First-principles data

## ordered Al₀.₅Ga₀.₅Cl₃ (space group C2), two-dimensional structure, 2-layer
PET-MAD-S 1.6+D3(BJ) (machine-learned potential) results
cleaving energy: 0.22 J/m2

## S1 Se1 W1 (space group R3m), two-dimensional structure, 3-layer
PET-OMat-S+D3(BJ) (machine-learned potential) results
cleaving energy: 0.54 J/m2

## Se4 Sn1 Ti1 (space group P2/m), two-dimensional structure, 4-layer
LDA results
cleaving energy: 0.30 J/m2

## HfSSe (space group P3m1), sheet, 1 layer
PBE+D3(BJ) results
cleaving energy: 0.41 J/m2